First-principles data

According to DFT (r2SCAN), TiCrSi2 (Pbam) has an orbital-resolved DOS at EF for Ti 3d (eV⁻¹ per Ti atom) of 0.75, an orbital-resolved DOS at EF for Cr 3d (eV⁻¹ per Cr atom) of 0.99 and an orbital-resolved DOS at EF for Si 3p (eV⁻¹ per Si atom) of 0.13. According to DFT (r2SCAN), Ti2Sn (Cmcm) has an orbital-resolved DOS at EF for Ti 3d (eV⁻¹ per Ti atom) of 0.88, an orbital-resolved DOS at EF for Sn 5s (eV⁻¹ per Sn atom) of 0.004 and an orbital-resolved DOS at EF for Sn 5p (eV⁻¹ per Sn atom) of 0.098. At the DFT (r2SCAN) level, Fe3Pd12Pt (P4/mmm, tetragonal) shows an orbital-resolved DOS at EF for Fe 3d (eV⁻¹ per Fe atom) of 0.46, an orbital-resolved DOS at EF for Pd 4d (eV⁻¹ per Pd atom) of 0.67 and an orbital-resolved DOS at EF for Pt 5d (eV⁻¹ per Pt atom) of 0.95. According to DFT (r2SCAN), MnNi5As (P4/mmm) has an orbital-resolved DOS at EF for Mn 3d (eV⁻¹ per Mn atom) of 0.26, an orbital-resolved DOS at EF for Ni 3d (eV⁻¹ per Ni atom) of 0.75, an orbital-resolved DOS at EF for As 4s (eV⁻¹ per As atom) of 0.035 and an orbital-resolved DOS at EF for As 4p (eV⁻¹ per As atom) of 0.24.